Calculated properties

r2SCAN ΔSCF on r2SCAN+rVV10 geometries gives a surface W atom (bonded to 10 W, and to N of the adsorbate; 0.1 Å above the adsorbate-free surface's top heavy atom) beside intact adsorbed NMe3 on adsorbate-free W(110) (surface concentration Γ = 0.88 nm⁻²) (remark: its lab check passed, but had no case like this) a core-level W 4f7/2 binding energy (from the Fermi level, calibrated to one measured line) of 31.31 eV, a core-level W 4f7/2 binding-energy shift (relative to the substrate's own line) of -0.08 eV, an initial-state part of the W 4f7/2 shift (relative to the substrate's own line) of 0.11 eV and a final-state (screening) part of the W 4f7/2 shift (relative to the substrate's own line) of -0.19 eV.
LAK ΔSCF on r2SCAN geometries gives a W atom (bonded to 3 O at 2.15 to 2.49 Å and 8 W at 2.64 to 3.39 Å; 0.3 Å outside the electrode's outer plane) in a stack of W(110)/a-HfO₂/W(110) stack with 6.2 extra O atoms per nm² (remark: atoms' shifts narrowly missed their lab check; one small model of the interface; the stack has a lower, rebuilt form) a core-level W 4f7/2 binding energy (from the Fermi level, calibrated to one measured line) of 31.82 eV and a core-level W 4f binding-energy shift (relative to the mean line inside the electrode) of 0.67 eV.